Simulation summary

ZrWGe (#129)
functional: PET-OMat-S (machine-learned potential)
V/N: 18.0 A^3/atom

TlMgBiI₆ (#149)
functional: r2SCAN meta-GGA
C33: 14.67 GPa
C44: 6.52 GPa
Poisson's ratio (Hill): 0.323
longitudinal sound velocity vl (polycrystalline): 2.103 km/s
polycrystalline transverse sound velocity: 1.074 km/s
Debye characteristic temperature from elastic data: 101.6 K

LuNi₇O₁₂ (#204)
functional: DFT (PBEsol)
density of states within about 0.4 eV of the Fermi energy: 0.715 states/eV per atom
spin polarization ratio near the Fermi energy: -12.34 %
largest local magnetic moment (spin contribution): 0.249 Bohr magnetons

CaCrBr6 (R-3)
functional: DFT-LDA
calculated band-gap energy: 0.00 eV

BST 50/50 (BaSrTi₂O₆) (#225)
functional: DFT (PBEsol)
formation energy: -3.20 eV/atom

Hf₂MoAs₆ (#21)
functional: PET-OMAD-S (machine-learned potential)
lowest optical phonon frequency at Γ (imaginary shown as negative): 46.13 cm⁻¹

NaAgI₆ (#2), under biaxial strain of +1.5% in the (001) plane
functional: LC-ωPBE
remark: doubtful: it relaxed to a cell whose proportions differ from the given one's by over 8%
V/N: 48.9 A^3/atom

ZnAl₄As₄S (#160)
functional: HSE06 hybrid DFT
bulk modulus K: 74 GPa

SrRhF₆ (#166)
functional: DFT (PBEsol)
V/N: 13.0 A^3/atom

Fe₄Co₂PdNi (#99), external pressure of 2 GPa
functional: DFT (PBEsol)
density of states within about 0.2 eV of the Fermi energy: 0.945 states/eV per atom
spin polarization ratio near the Fermi energy: -67.96 %
largest local magnetic moment (spin contribution): 2.809 Bohr magnetons

Mo₂WPt₆Cu₃ (#65), under biaxial strain of -1% in the (001) plane
functional: EAM (force field)
V/N: 14.4 A^3/atom

Rh₅Cu₄ (#139)
functional: r2SCAN meta-GGA
formation energy: 0.10 eV/atom

TaIr2Al5 (I4/mmm)
functional: PET-OMat-S (machine-learned potential)
V/N: 15.1 A^3/atom

Y₃InN (#221)
functional: SevenNet-l3i5 (machine-learned potential)
bulk modulus K: 80 GPa

Si₂Te (#63)
functional: r2SCAN meta-GGA
remark: doubtful: it includes the strain energy of another functional's geometry
formation energy: -0.01 eV/atom

ZrB12 (Fm-3m), +1% biaxial strain in the (001) plane
functional: DFT-LDA
density of states within about 0.4 eV of the Fermi energy: 0.103 states/eV per atom